We ran HSE06 hybrid DFT on Ga-site Rh in zinc-blende GaAs (No. 216) (spin state with total moment 1 μB for defect charge +1 and 2 μB for defect charge 0) (remark: the spin is unsure; such values missed their lab check) and found that its luminescence band width at 0 K for capture of an electron by the defect with charge +1 is 0.11 eV and its FWHM at 0 K of the luminescence from hole capture by a centre of charge 0 is 0.11 eV.
When Al-site Mg neighboring a vacant O site in α-Al2O3 (spin state with total moment 1 μB for defect charge 0 and 0 μB for defect charge -1) is calculated with r2SCAN meta-GGA (remark: such values missed their lab check), the luminescence band width at 0 K for capture of an electron by the defect with charge 0 is 0.76 eV and the FWHM at 0 K of the luminescence from hole capture by a centre of charge -1 is 0.79 eV.
We ran HSE06 hybrid DFT on a substitutional Zn impurity neighboring a F interstitial defect in Si-I (spin state with total moment 1 μB for defect charge 0 and 0 μB for defect charge -1) (remark: such values missed their lab check) and found that its luminescence band width at 0 K for capture of an electron by the defect with charge 0 is 0.16 eV and its FWHM at 0 K of the luminescence from hole capture by a centre of charge -1 is 0.12 eV.
We ran DD-r²SCAN on Sn-site Zn in rutile SnO2 (spin state with total moment 3 μB for defect charge +1 and 2 μB for defect charge 0) (remark: the same atoms are lower as another defect; such values missed their lab check) and found that its luminescence band width at 0 K for capture of an electron by the defect with charge +1 is 0.50 eV.